DFT results

Within r2SCAN meta-GGA, a dilute Mo solute in rock-salt TiN (Fm-3m) (remark: it replaces Ti) is found to have a solution energy at the solubility limit of 0.42 eV and a ΔV of 1.1 Å³ per solute atom.